Computed values

- orthorhombic Rh3ScY2 in Cmmm, (100) face, 9.4 Å film: r²SCAN+SOC (remark: doubtful: it includes the strain energy of another functional's geometry) surface energy 1.50 J/m²